Computed values

BiOBr on Sb2Te2Se was studied in r2SCAN+rVV10, where its adhesion energy equals 12.34 meV/Å², its interlayer distance equals 3.592 Å and its interface dipole energy equals -0.025 eV.

Within r2SCAN+rVV10, orthorhombic Y3Ge4(001)/rhombohedral KErTe2(0001) (remark: this method failed a lab check: work of separation) is found to have a work of separation of 0.32 J/m^2.